* Bi<sub>2</sub>SeS<sub>2</sub> (P-3m1): r²SCAN static permittivity 59
* cesium lead iodide (Cmcm): r2SCAN, of the electrons alone birefringence 0.230, refractive index 2.176; vs experiment: CsPbI3 (phase not stated): refractive index = 2.46 (at 435 nm)
* K<sub>2</sub>Ti<sub>2</sub>O<sub>5</sub>·2H<sub>2</sub>O (C2/m): HSE06 calculated band gap 5.1 eV
* AlB2-type TiB2 (P6/mmm): r²SCAN energy of formation -1.1 eV/atom; vs experiment: formation enthalpy = -305 kJ/mol (hexagonal)